MoCu in P63/mmc
functional: PET-MAD-S 1.6 (machine-learned potential)
mean atomic volume: 15.0 Å³/atom

ScAgCuIn in F-43m, +2% biaxial strain in the (001) plane, other dimensions held
functional: LDA
calculated bandgap: 0.00 eV

HgRhNiIn in F-43m, on the lattice of MgRhNiIn
functional: HSE06
magnetization M: 0.12 μB/atom

monoclinic La$_2$Sn$_2$S$_3$OCl$_2$ in Pm, lattice fixed to that of La$_2$Pb$_2$S$_3$OCl$_2$
functional: r²SCAN
ε(0): 11.5

ZnN6 in C2, +3% uniaxial strain along [100]
functional: r²SCAN+rVV10
mean atomic volume: 13.6 Å³/atom

tetragonal Li$_6$S$_2$Se in I4/mmm
functional: LDA
E$_f$: -1.46 eV atom⁻¹

orthorhombic Ca$_3$In$_2$Al intermetallic in Cmmm
functional: PET-MAD-S 1.6 (machine-learned potential)
isotropic shear modulus μ (Hill approximation): 22.79 GPa
VRH-averaged elastic modulus E: 56.56 GPa
Poisson's ratio ν$_H$ in the Hill approximation: 0.241
longitudinal sound speed in the polycrystalline material: 4.188 km s⁻¹
transverse sound velocity v$_t$ of the polycrystalline aggregate: 2.447 km s⁻¹
Debye temperature Θ$_D$ from the average sound velocity: 268.0 K

Hf2VC2 in R-3m
functional: PBEsol
lowest ω$_{opt}$(Γ) (< 0 if imaginary): 90.28 cm-1

hexagonal BaSrZn$_4$ intermetallic in P6/mmm
functional: HSE06
remark: doubtful: it includes the strain energy of another functional's geometry
E$_f$: -0.18 eV atom⁻¹

tetragonal YCo$_2$Ag intermetallic in P4/mmm
functional: PBEsol
longitudinal sound speed in the polycrystalline material: 4.817 km s⁻¹
transverse sound velocity v$_t$ of the polycrystalline aggregate: 2.543 km s⁻¹
Debye temperature Θ$_D$ from the average sound velocity: 341.1 K

cubic titanium gallium nitride (Ti$_3$GaN) in Pm-3m
functional: HISS
calculated bandgap: 0.00 eV

TiNiCu in I4mm
functional: r²SCAN+rVV10
E$_f$: -0.32 eV atom⁻¹